DFT-PBEsol gives yttrium chromium tin germanide (YCr6Sn2Ge4) in P6/mmm, hexagonal a formation energy of -0.16 eV atom⁻¹.
r2SCAN+rVV10 gives Ge2Se5 in P21/c, monoclinic a theoretical smallest direct gap of 1.85 eV.
r2SCAN+U gives a (0001)-oriented surface of iron indium aluminum oxide (FeIn2AlO6) in P-6m2, hexagonal (remark: may be polar) a specific surface energy of 1.61 J m⁻².
r2SCAN+U gives Mn3SiO8 in Immm, orthorhombic a net spin moment of 0.00 μB per atom.
r2SCAN+rVV10 gives full-Heusler BiAuSr2 an incompressibility of 41 GPa.
diffusion Monte Carlo on cohesion (with LDA's fixed nodes, against r2SCAN) gives lithium beryllium nitride (LiBe4N3) in P21, monoclinic a change in cohesive energy on going from DFT to diffusion QMC of -0.20 eV atom⁻¹.
DFT-PBEsol predicts that Sr7LaHf2V6O24 in R-3m has a ρ of 6.32 g/cm³, a decomposition energy ΔEd (compound minus competing phases) of 43 meV atom⁻¹ and a DOS at EF of 0.29 per eV per atom.
r2SCAN+rVV10 gives InSbO3 in Pnma a formation energy of -1.65 eV atom⁻¹.
r2SCAN+U+rVV10 gives Co2MgSi4O10F2 in P-1, triclinic an atomic volume of 11.8 Å3/atom.
r2SCAN+DMFT at 600 K with a fixed double counting predicts that the Co-Pt compound Co3Pt in Pmmn, orthorhombic (double counting: fixed, bands: r2scan, kelvin: 600) has a share of the density of states projected onto magnetic ions at the poorer gap edge in dynamical mean-field theory (0 if there is no gap or a wide band sets it) of 0.00 %.
a test of r2SCAN+U's magnetic order (no splitting calculated) gives nickel vanadium oxide (NiVO3) in Cc, monoclinic an average altermagnetic splitting ⟨ΔE⟩ from HSE06 of 0.000 eV.
DFT (r2SCAN) predicts that lanthanum niobium oxide (La2NbO4) in P4/mmm, tetragonal has a formation energy of -3.16 eV atom⁻¹.
DFT (r2SCAN) gives Nb8V3N12 in R-3m a formation energy of -1.26 eV atom⁻¹.
hybrid DFT (HSE06) gives Hg2CdTe2S in Cmc21 a theoretical bandgap energy of 0.66 eV.
r2SCAN+U gives iron molybdenum fluoride (FeMoF6) in P2/m, monoclinic (remark: the magnetic order is undecided) a net spin moment of 0.17 μB per atom.
DFT (r2SCAN) gives Ti6AlSb in Pm-3 a theoretical bandgap energy of 0.00 eV.